Calculated properties

GFN1-xTB (tight binding) predicts that Ru3IrO8 in Cmmm, no. 65 has a shear modulus (Hill average) of 67.57 GPa and a Young's modulus (Hill average) of 179.3 GPa. DFT (LDA) gives Ti4CN3 in Pmmm, no. 47 (-3% biaxial strain parallel to (010)) a volume of 9 Å³ per atom.